Simulation summary

Crystal & Symmetry & Case & Theory & Remark & Electron affinity [eV] & experiment \\
\hline
ordered MgI0.75Br1.25 & - & S replacing I (S_I) (site 2 of 3) in a sheet, 16.7% S & DFT (LDA) & - & 6.24 & - \\
half-Heusler CoZrSb(110) surface & F-43m, #216 & 4.3 Å film & DFT-r2SCAN & - & 3.62 & - \\
GeSnSSe(11-20) surface & R3m, #160 & 6.0 Å film & HSE06@PBE & - & 3.86 & - \\
cubic boron phosphide(110) surface & - & 6.4 Å film & DFT (LDA) & - & 5.43 & - \\
ZnSn2O3(100) surface & C2/m, #12 & 4.4 Å film & DFT-r2SCAN & - & 3.80 & - \\
Bi3SbTe6 & Pm, #6 & isolated sheet, 2 layers & PBE+D3(BJ) & doubtful & 4.36 & - \\
ordered Mg0.25Cd0.75O(010) surface & Amm2, #38 & 12.9 Å film & DFT-HSE06 & - & 4.61 & - \\
Na2KSbS4(001) surface & I-42m, #121 & 3.9 Å film & DFT-PBE & - & 3.50 & - \\
Al2InAsSb2(100) surface & I-4m2, #119 & 8.6 Å film & HSE06@PBE & - & 3.81 & - \\
Zr2N2ClBr & - & Bi replacing Zr (Bi_Zr) (site 1 of 2) in a sheet, 1 in 8 & DFT-r2SCAN & doubtful & 6.64 & - \\
titanium disulfide (TiS2) & - & isolated sheet & DFT-r2SCAN & - & 5.78 & - \\
antifluorite sodium selenide(110) surface & Fm-3m, #225 & 19.3 Å film & DFT-r2SCAN & - & 2.26 & - \\
CdSnP2 & P3m1 & (11-20) surface, 4.1 Å film & DFT-PBEsol & - & 4.05 & CdSnP2 (chalcopyrite, I-42d): electron affinity 4.41 eV \\
cesium triiodide (CsI3) & Pnma, #62 & (001)-oriented surface, 15.7 Å film & DFT-HSE06 & - & 3.96 & - \\
Nb2O5 & - & neutral Nb vacancy (5-fold site) in a sheet, 28-atom cell & DFT-PBEsol & doubtful & 8.98 & - \\
ordered GeS0.5Se0.5 & P21/m, #11 & isolated sheet, 1 layer & rev-vdW-DF2 & - & 3.49 & - \\